DFT results

optB88-vdW predicts that Si on the As site (Si_As) in trigonal BaSbAs [P3m1] (1 in 9) has a density of states N(E) averaged over approximately E_F ± 0.4 eV of 0.364 states/eV per atom.

MS-PBEl predicts that a (101̄0) thin film of La₃In₂Ge (about 9 Å thick (on the ordered crystal's own axes), with Ga for the outermost In) has an E_vac − E_F of 2.65 eV.

HSE03 gives rhombohedral Ir₃Pt(112̄0) surface [R3̄m] (4.1 Å film) a density of states N(E) averaged over approximately E_F ± 0.2 eV of 1.244 states/eV per atom.

DFT-r2SCAN gives the (010) surface of Sc2S3 [Fddd] (10.3 Å film) an EA of 4.31 eV.